Simulation summary

Zr5Ge3O (space group P-31m, No. 162), hafnium atom occupying a zirconium lattice site (HfZr) (8-fold site), 1 in 30 by r²SCAN -> substitution energy E_sub 0.19 eV
ordered CdSe0.75Te0.25 (space group Pc, No. 7), sulfur atom occupying a selenium lattice site (SSe) (site 1 of 3), 1 in 12 by r²SCAN -> substitution energy E_sub -0.06 eV